First-principles data

We ran r²SCAN+rVV10 on CaIn$_4$S$_8$Sn [No. 160] and found that its nearest neighbours (In–S) is 2.51 Å, its nearest neighbours (Ca–S) is 2.63 Å and its nearest neighbours (Sn–S) is 2.71 Å.